Simulation summary

Mg2SnO4 [C2/m], uniaxial ε_[100] = +1.5%, ε_⊥ = 0; MVS; m_h* (harmonic average over directions) 2.188 m_e